Simulation summary

PET-MAD-S 1.6 (machine-learned potential) run on HgBe4SSe4 [Imm2] finished: incompressibility = 73 GPa
r2SCAN+D3(BJ)-ATM run on Al2 B1 In1 P4 [R3m, No. 160] finished: cell volume per atom = 19.4 Å3/atom
PBE run on K5 Na1 Se3 [P6̄2m, No. 189], at 3 GPa finished: a-axis lattice constant = 8.658 Å, cell length c = 4.326 Å, D_calc = 2.693 g cm⁻³, mean NN distance = 3.008 Å, minimum first-shell coordination distance d_min of Na = 2.693 Å, distance from Na to its farthest first-shell neighbor = 2.693 Å
PET-OMat-S (machine-learned potential) run on C1 Si1 V1 Zr1 [R3m, No. 160] finished: cell volume per atom = 13.9 Å3/atom
PET-OMat-S (machine-learned potential) run on Al1 In1 Pt5 [P4/mmm, No. 123] finished: elastic stiffness constant C44 = 59.72 GPa, Poisson's ratio (Hill) = 0.366, longitudinal acoustic velocity (polycrystalline average) = 3.911 km s⁻¹, transverse acoustic velocity vT in polycrystalline form = 1.796 km s⁻¹, elastic Debye temperature θD = 235.8 K
SevenNet-0 (machine-learned potential) run on B4 Th1 W1 [Cmmm, No. 65] finished: Voigt–Reuss–Hill shear modulus = 72.22 GPa, modulus of elasticity (Hill average) = 192.3 GPa, Poisson's ratio (Hill) = 0.331, longitudinal acoustic velocity (polycrystalline average) = 5.078 km s⁻¹, transverse acoustic velocity vT in polycrystalline form = 2.551 km s⁻¹, elastic Debye temperature θD = 377.9 K
PBEsol run on Ge1 Si1 W1 [Ibam, No. 72], -1.2% uniaxial strain along [010] finished: cell volume per atom = 14.0 Å3/atom
r²SCAN run on Cd2 K1 O3 Rb1 [R3̄m, No. 166], at 2 GPa finished: cell volume per atom = 23.9 Å3/atom